First-principles data

According to r2SCAN-D4//ωB97X-D3(BJ), the gas-phase dissociative electron attachment e⁻ + Sn(OMe)3 → Sn(OMe)2 + OCH3⁻ (remark: not checked against measurements) has a 0 K thermochemical limit for the reaction of -0.15 eV. At the r2SCAN-D4//ωB97X-D3(BJ) level, the gas-phase dissociative ionization e⁻ + Ru(allyl)I → RuI + allyl⁺ + 2 e⁻ (remark: not checked against measurements) shows a 0 K thermochemical limit for the reaction of 11.51 eV. According to ωB97M-V//ωB97X-D3(BJ), the gas-phase dissociative ionization e⁻ + ZnH(NEt2) → Zn(NEt2) + H⁺ + 2 e⁻ (remark: not checked against measurements) has a 0 K thermochemical limit for the reaction of 17.00 eV. According to B2GP-PLYP-D3(BJ)//ωB97X-D3(BJ), e + SiOF2 → O + SiF2+ + 2e (dissociative ionization, gas phase) (remark: not checked against measurements) has a 0 K thermochemical limit for the reaction of 15.87 eV. According to ωB97M-V//ωB97X-D3(BJ), the gas-phase dissociative ionization e⁻ + 1-C4H8 → CH3CHCHCH2 + H⁺ + 2 e⁻ (parent molecule: 1-butene) has a 0 K thermochemical limit for the reaction of 16.99 eV. According to r2SCAN-D4//ωB97X-D3(BJ), the gas-phase dissociative electron attachment e⁻ + BCl3(PMe3) → BCl2(PMe3) + Cl⁻ (remark: not checked against measurements) has a 0 K thermochemical limit for the reaction of 0.91 eV. According to r2SCAN-D4//ωB97X-D3(BJ), the gas-phase ion-pair formation e⁻ + InBr3(PMe3) → InBr2(PMe3)⁺ + Br⁻ + e⁻ (remark: not checked against measurements) has a 0 K thermochemical limit for the reaction of 6.41 eV. At the ωB97M-V//ωB97X-D3(BJ) level, the gas-phase ion-pair formation e⁻ + EtCOOH → CH3CHC(O)OH⁺ + H⁻ + e⁻ (parent molecule: propionic acid) (remark: not checked against measurements) shows a 0 K thermochemical limit for the reaction of 11.61 eV. According to ωB97M-V//ωB97X-D3(BJ), the gas-phase dissociative electron attachment e⁻ + C2F3 → CF2C⁻ + F (parent molecule: trifluorovinyl radical) (remark: not checked against measurements) has a 0 K thermochemical limit for the reaction of 2.17 eV. According to r2SCAN-D4//ωB97X-D3(BJ), the gas-phase dissociative electron attachment e⁻ + Ta(OEt)5 → Ta(OEt)4⁻ + OEt (remark: not checked against measurements; a structure keeps a stray imaginary mode) has a 0 K thermochemical limit for the reaction of 3.74 eV. At the CCSD(T)//ωB97X-D3(BJ) level, the gas-phase dissociative electron attachment e⁻ + InH2(OEt) → InH2⁻ + OEt (remark: not checked against measurements; a structure keeps a stray imaginary mode) shows a 0 K thermochemical limit for the reaction of 2.03 eV. According to B2GP-PLYP-D3(BJ)//ωB97X-D3(BJ), the gas-phase dissociative electron attachment e⁻ + GeH3(tBu) → GeH2(tBu) + H⁻ (remark: not checked against measurements) has a 0 K thermochemical limit for the reaction of 3.01 eV. At the ωB97M-V//ωB97X-D3(BJ) level, the gas-phase ion-pair formation e⁻ + Rh(MeCp)(C4H6) → Rh(C4H6)⁺ + MeCp⁻ + e⁻ (ligand: butadiene) (remark: not checked against measurements) shows a 0 K thermochemical limit for the reaction of 8.85 eV. At the PBE0-D3(BJ)//ωB97X-D3(BJ) level, the reaction TaI5(g) + e⁻ → TaI4(g) + I⁻(g) (remark: not checked against measurements) shows a 0 K thermochemical limit for the reaction of -0.95 eV. According to B2GP-PLYP-D3(BJ)//ωB97X-D3(BJ), the gas-phase dissociative electron attachment e⁻ + GeMe3(acac) → GeMe3⁻ + acac (acac: acetylacetonato) (remark: not checked against measurements) has a 0 K thermochemical limit for the reaction of 2.33 eV. At the r2SCAN-D4//ωB97X-D3(BJ) level, the gas-phase dissociative electron attachment e⁻ + SeH(NMe2) → Se(NMe2)⁻ + H (remark: not checked against measurements) shows a 0 K thermochemical limit for the reaction of 1.29 eV.